crystal	space group	case	method	remark	result
wurtzite GaN doped with 16.7% B on the cation sites	-	(0001) film, 0% epitaxial strain, one Ga₄₀B₈N₄₈ SQS supercell	r2SCAN	not checked against measurements	longitudinal sound speed along c at open circuit 8.20 km/s
a-InGaZnO₄ cooled at a rate of 270 × 10¹² K/s	-	Ga atom (bonded to 4 O; 3.24 Å from the defect) at interstitial H (charge -1; as H on metal; nearest metals Ga at 1.6 Å, Ga at 2.3 Å, In at 2.5 Å, Ga at 3.0 Å and Ga at 3.2 Å)	HSE06 on r2SCAN geometries	such values missed their lab check; a learned potential made the glass; usually not the lowest form at this charge	quadrupole coupling C_Q of ⁷¹Ga -16.5 MHz
SiH₃SiH* → SiH₃* + SiH* step on ruthenium/silicon-terminated CsCl-type RuSi(110)	-	-	harmonic transition-state theory on RPBE//rev-vdW-DF2	-	log10 of the backward rate constant in s⁻¹ (300 °C, per site at unit coverages) 7.8
a rearranged form of bare β-Ga2O3(010), after replacing 2.9 O per nm² by 2 Br each	-	1.37 nm² cell	HSE06//r2SCAN+rVV10	a rebuilt layer, which a real surface needn't reach	shift of the vacuum level from the unmodified surface (against the potential deep in the slab) -0.25 eV
freestanding (100)-oriented ZrO₂ thin film 6 cation layers thick, cut from the ferroelectric orthorhombic Pca2_1 phase	-	polar axis [001], bare (1×2) slab, 2 Gd on Zr sites and 1 oxygen vacancy per 51 Å², dopants in the topmost cation layer	one-shot HSE06 on r2SCAN+rVV10 orbitals and geometries	not checked against measurements; the doped film is only metastable	solution energy (taking up bixbyite Gd2O3 and giving off monoclinic ZrO2) 0.204 eV per Gd
clean Si0.5Ge0.5(001)-2×1	-	band of the Si-Ge stretch of GeH3 bonded to Si (mixed with the motion of the slab's own bonds; one mode per cell) at the reacting site after the step GeH4(g) → GeH3* + H* (at the two atoms of one dimer (bare Si and bare Si)), 2.5 nm² cell	r2SCAN+rVV10	the product may have lower forms	mean length of the stretching bonds 2.372 Å; Cartesian force constant between the bond's two atoms (along the bond) 8.6 eV/Å²; share of the named motion in the band 47 %
Al/Ta co-substituted Pca2₁ Hf₀.₅Zr₀.₅O₂ (Al on 6.25% of cation sites, Ta on 6.25% of cation sites)	-	zero stress, single Hf₁₄Zr₁₄Al₂Ta₂O₆₄ SQS, single domain, axis 1 ∥ long axis, axis 3 ∥ P (fluorite reference)	LDA	not checked against measurements	elastic constant C11 379 GPa; elastic constant C22 397 GPa; elastic constant C33 390 GPa; elastic constant C23 135 GPa; elastic constant C13 117 GPa; elastic constant C12 150 GPa
SiHN(CH₃)₂* dissociation into N(CH₃)₂* + SiH* on the silicon-terminated (210) surface of HfSi (b < c < a setting)	-	-	harmonic transition-state theory on r2SCAN+rVV10//rev-vdW-DF2	the same calculation in rev-vdW-DF2 missed its lab check on barriers	log10 of the forward rate constant in s⁻¹ (200 °C) 1.6; log10 of the forward rate constant in s⁻¹ (300 °C) 3.7; log10 of the forward rate constant in s⁻¹ (400 °C) 5.1; log10 of the backward rate constant in s⁻¹ (300 °C, per site at unit coverages) 8.9
fluorinated ZnO(10-10) in the wurtzite structure, 11.9×10¹⁴ F/cm²	-	reaction Zn* + F* + SiI4(g) → ZnI* + SiFI3(g) at a top Zn atom (originally bonded to 4 F and 1 O), surface area of 1.34 nm² per cell	HSE06-D3(BJ)//r2SCAN+rVV10	not checked against measurements; the surface is metastable, as it has a lower form	reaction energy of the ligand's uptake -1.49 eV
SiI₂CH₂CHCH₂* fragmentation step giving CH₂CHCH₂* + SiI₂* on a NiSi(111) slab with an Ni/Si mixed termination	-	-	harmonic transition-state theory on rev-vdW-DF2	this method missed its lab check on barriers; the surface itself rearranges; a bond is so stretched that an adsorbate may be little more than its pieces; no saddle was found on the path	log10 of the backward rate constant in s⁻¹ (300 °C, per site at unit coverages) -2.2
gas-phase dissociation InCl2(NEt2)⁻ → InCl2⁻ + NEt2	-	-	ωB97M-V//ωB97X-D3(BJ)	not checked against measurements	dissociation energy at 0 K 0.85 eV
fifth intermediate in the aqueous cleavage of the Si-N bond of Si(OSiH3)2(NH2)-NHSiH3 (a cluster model of silicon oxynitride) by F⁻	-	3 further explicit waters, etchant at 1 mol/L, associative path; at this point: adduct	B3LYP-D4/C-PCM	-	Si-N distance (bond to the leaving group) 2.058 Å; Si-F distance (new bond) 1.743 Å; angle between the new bond and the bond to the leaving group 82 degrees
diamond cubic Si	-	interstitial Au (Auᵢ), charge 0, spin 1/2, about Td symmetry, nucleus: Si with 4 Si at 2.35 to 2.36 Å, 9.74 Å from the atom with the most spin, mean of 12 alike	PBEsol on HSE06 geometries	this charge is never the stable one; probably depends on the cell's size	net spin on the atom (in its Voronoi cell) 0.005 electrons
interstitial H near the interface of Al2O3 on As-terminated In0.5Ga0.5As(001)	-	d = 1.3 Å into In₀.₅Ga₀.₅As from interface #2, lower As-term. In₀.₅Ga₀.₅As(001) face/Al₂O₃, CN = 1 (As) for q = +1, CN = 1 (As) for q = -1	TASK	one site in one model; one charge is only metastable; a charge may be bound only by the small cell; the same calculation in HSE06 missed its lab check	transition level above valence band of In0.5Ga0.5As (+1/0) 1.00 eV
V_O in a-In-Ga-Zn-O (In:Ga:Zn = 5:1:3)	-	168-atom cell, configuration 1	r2SCAN	a learned potential made the glass; not checked against measurements; the RPA puts such levels lower in energy; corrected for the glass's own relaxation; the neutral vacancy may ionise in a larger cell	transition level below conduction band (+2/0, between each charge's most stable site) -0.59 eV
Heusler ScNi₂Ga	-	DFT-r2SCAN optimised crystal structure	PBEsol	-	mean Fermi velocity 5.01 ×10⁵ m/s
amorphous Al₂O₃ with 7.2×10¹⁴ OH/cm²	-	inhibitor layer of methoxytrimethylsilane (bound by SiMe3(OMe) + H* → SiC3H9* + CH4O), A = 1.11 nm² per cell	optB88-vdW//r2SCAN+rVV10	r2SCAN+rVV10 missed its lab check on layers' densities and losses; one patch of a glass that a learned potential made; sensitive to the site; the slab has a lower form; this layer may not form	saturation coverage (until sites run out or further molecules gain over 0.5 eV less than the first) 2.7 molecules per nm²
Cl–Pd pair (neutral atoms, isolated)	-	lowest-lying state found, taken as positive with the positive pole at Pd	scalar-relativistic r2SCAN	-	dipole moment (0.25 Å apart) -1.06 D; dipole moment (0.3 Å apart) -0.87 D; dipole moment (0.35 Å apart) -1.25 D; dipole moment (0.4 Å apart) -1.94 D; dipole moment (0.45 Å apart) -1.92 D; dipole moment (0.5 Å apart) -1.55 D
c-boron nitride	-	Zn-for-B substitution, growth conditions chosen to minimise the dopant's formation energy, chemical potentials of 0 eV (Zn) and -1.6 eV (B) referenced to the elements	r2SCAN with HSE06 band edges	not converged with the cell's size; not checked against measurements	formation energy with Fermi level at valence band top (charge -1) 7.13 eV; formation energy with Fermi level in mid gap 4.24 eV
wurtzite GaN with Zn on 12.5% of the cation sites and Zr on 12.5% of the cation sites	-	stress-free, one quasi-random Ga36Zn6Zr6N48 cell	r2SCAN	not checked against measurements	lattice constant a 3.255 Å; lattice constant c 5.211 Å
non-crystalline HfO₂ with 6.7 F atoms per square nanometre	-	ligand transfer F* + NbCl5 → Cl* + NbFCl4, which hands Cl to a top Hf atom (originally bonded to 5 F and 1 O), surface area of 1.19 nm² per cell	ωB97M-V//r2SCAN+rVV10	not checked against measurements; one patch of a glass that a learned potential made; the ligand ends on another atom; the surface is metastable, as it has a lower form	reaction energy (from the separated reactants to the separated products) -0.15 eV; desorption energy of the gaseous product 0.83 eV
quartz-type GeO₂	-	B-for-Ge substitution (BGe), charge +1, spin 1, about C1 symmetry, nucleus: O with 1 B at 1.44 Å and 1 Ge at 1.81 Å, 2.41 Å from the atom with the most spin	PBEsol on HSE06 geometries	a lower, rearranged state exists	isotropic ¹⁷O hyperfine coupling a -8.36 MHz; axial ¹⁷O hyperfine coupling b (A∥ = a + 2b) -18.8 MHz; net spin on the atom (in its Voronoi cell) 0.435 electrons
HfCl4	P2/c	-	rev-vdW-DF2	has imaginary modes	highest phonon frequency, without LO-TO splitting 381 cm-1; zero-point energy 0.031 eV/atom; vibrational entropy at 298 K per mole of formula units 187.1 J/(mol K)
reaction MoH(NH3)Cp2* → MoH(NH2)Cp2* + H* on Mo/N-terminated β-Mo2N(001)	-	-	rev-vdW-DF2	this method puts whole depositions too far uphill	reaction energy (each species adsorbed separately) -0.80 eV
N dangling bond (backed by three Al) with S in place of the N near the interface of Al2O3 on Al0.25Ga0.75N(0001)	-	1.3 Å deep in Al₀.₂₅Ga₀.₇₅N, interface 2, N-face (000-1) Al₀.₂₅Ga₀.₇₅N/Al₂O₃	HISS	one site in one model; not checked against measurements	passivation reaction energy (negative if exothermic) exchanging atoms with orthorhombic S8 and N2 molecules (Fermi level at mid-gap of Al0.25Ga0.75N) -1.28 eV
TaF₅ on clean C54-TiSi₂(001)	-	associative (non-dissociative) adsorption at 0.64 nm⁻²	rev-vdW-DF2	not checked against measurements; the thin slab distorts; counts from the monomer, though the vapour can be largely dimers; the surface is metastable, as it has a lower form; at best metastable, as a reacted form is lower in r2SCAN+rVV10	adsorption energy (negative if bound) -2.36 eV
bare ruthenium(0001)	-	reaction Ru(tmm)(CO)3 → Ru(tmm)(CO)2* + CO* (Ru(tmm)(CO)3 = tricarbonyl(trimethylenemethane)ruthenium), 1.01 nm² periodic slab, gas held at 10 Pa	transition-state theory on rev-vdW-DF2//r2SCAN+rVV10	this method missed its lab check on sticking probabilities; an unconfirmed saddle; the adsorbed molecule has a nearly broken bond; with estimated vibrations	log10 of the rate constant of the reaction from the adsorbed state in s⁻¹ (250 °C) 10.5
β-Si₃N₄(0001) slab capped with 6.0 NH₂/nm² and 6.0 NH/nm²	-	etch step (*N)2GeF2 + HF(g) + H2O(g) → (*N)GeF3···*NH + H2O(g) (HF adding across the Ge-N back bond, with H2O as the proton's relay; once the site has reacted with 1 HF; Ge in place of the reacting Si atom; the site also has a dative bond to *NH2), simulation cell of 1.50 nm²	transition-state theory on rev-vdW-DF2//r2SCAN+rVV10	r2SCAN+rVV10 missed its lab check on barriers; a lower adsorbed state, with the proton already passed, may exist	log10 of the rate constant of crossing the barrier in s⁻¹ (from the adsorbed state, 25 °C) 1.5; log10 of the rate constant of crossing the barrier in s⁻¹ (from the adsorbed state, 250 °C) 5.6; log10 of the rate constant of crossing the barrier in s⁻¹ (from the adsorbed state, 600 °C) 7.7
amorphous In-Ga-Zn oxide (In:Ga:Zn = 2:1:1)	-	O atom (neighbours Zn at 1.93 Å (which has 4 O), In at 2.09 Å (4 O), In at 2.29 Å (5 O), Zn at 2.42 Å (5 O); 2.71 Å from the defect) at an O vacancy (charge +2; the missing O was bonded to 2 In and 1 Ga; nearest metals In at 2.2 Å, Ga at 2.7 Å, Zn at 2.7 Å, In at 2.7 Å and Zn at 3.0 Å), 1 eV broadening, energy scale calibrated to ZnO's measured peak	LAK with a full core hole on r2SCAN geometries	not checked against measurements; a learned potential made the glass	peak cross-section of the O K-edge absorption (7th of 7 peaks) 0.47 Mb
missing O atom near the interface of amorphous HfO₂ with amorphous InGaZn₄O₇	-	0.8 Å into the amorphous HfO2 from interface 2, total charge +2, reaction: H in the O vacancy + H on a nearby anion → the vacancy + H2	r2SCAN	one path at one site in one model; the reactants have a lower arrangement; not checked against measurements	forward barrier 0.15 eV
atomic N adsorbed on α-cristobalite SiO2(101) with 4.9 single silanols per nm²	-	areal density of adsorbates: 0.61 nm⁻²	r2SCAN+rVV10	this method missed its lab check; at best metastable, as a reacted form is lower in r2SCAN+rVV10; a bond of the surface opens	adsorption energy (negative if bound) -0.27 eV; adsorption energy (against half a free N2 molecule) 4.52 eV
the gas-phase dissociative ionization e⁻ + SbCl2(SH) → SbCl(SH)⁺ + Cl + 2 e⁻	-	-	B2GP-PLYP-D3(BJ)//ωB97X-D3(BJ)	not checked against measurements	thermochemical threshold energy at 0 K 11.02 eV